Calculated properties

Within PBEsol0, a Mn dopant on a Si site (next to 4 Ge) in Ge<sub>2</sub>Si (space group #12) (12.5% Mn doping) is found to have a theoretical gap between filled and empty levels of 0.000 eV, a net spin moment of the cell of 3 μB and a largest spin moment on one atom of 3.899 μB.
Within DFT (LDA), chalcopyrite-type copper indium telluride is found to have a theoretical gap between filled and empty levels of 0.093 eV.
Within DFT (LDA), Zn substituting for Ni (site 1 of 2) in InSbNi2O6 (space group R3) (25% Zn) (remark: not the ground state) is found to have a theoretical gap between filled and empty levels of 0.000 eV.
Within DFT-PBEsol, a Cd dopant on an Al site (site 3 of 3) in ordered Ga<sub>1.5</sub>Al<sub>1.5</sub>NP<sub>2</sub> (space group #8) (16.7% Cd doping) is found to have a theoretical gap between filled and empty levels of 0.000 eV.
An O dopant on a N site (next to 4 Ga) in AlGa<sub>5</sub>N<sub>3</sub>P<sub>3</sub> (space group #156) (on 1 of 12 sublattice sites) was studied in PBE+D3(BJ), where its theoretical gap between filled and empty levels equals 0.000 eV.
Within HSE06@PBE, N substituting for O (next to 2 Ge and 1 Si) in GeSiO4 (space group P-421m) (12.5% N) is found to have a theoretical gap between filled and empty levels of 2.429 eV, a net spin moment of the cell of 1 μB and a largest spin moment on one atom of 0.287 μB.
A neutral missing Te atom (site 1 of 5) in Bi<sub>5</sub>SbSeTe<sub>5</sub> (space group #156) (36 atoms/cell) was studied in HSE03 (remark: doubtful: the step to a band edge, which was taken from another method's bands, may not hold here), where its theoretical gap between filled and empty levels equals 0.000 eV.
A Cl dopant on a S site (site 1 of 4) in ordered In<sub>0.75</sub>Ga<sub>0.25</sub>S (space group #156) (25% Cl doping) was studied in PBE+D3(BJ), where its theoretical gap between filled and empty levels equals 0.000 eV.
Se substituting for Br in CdSbS2Br (space group C2/m) (25% Se) was studied in hybrid DFT (HSE06), where its theoretical gap between filled and empty levels equals 1.205 eV, its net spin moment of the cell equals 1 μB and its largest spin moment on one atom equals 0.536 μB.
A neutral missing O atom (site 2 of 8) in Sn<sub>2</sub>HfGeO<sub>8</sub> (space group #6) (24 atoms/cell) was studied in HSE06@PBE, where its theoretical gap between filled and empty levels equals 1.575 eV.
A P dopant on a Ge site in FeSi-type RuGe (on 1 of 16 sublattice sites) was studied in DFT-PBE, where its theoretical gap between filled and empty levels equals 0.000 eV.
As substituting for S in a sheet of GaSBr (25% As) was studied in hybrid DFT (HSE06) (remark: doubtful: the moment doesn't fit the electron count, so bands are partly filled on this k-mesh), where its theoretical gap between filled and empty levels equals 0.000 eV, its net spin moment of the cell equals 0.778 μB and its largest spin moment on one atom equals 0.207 μB.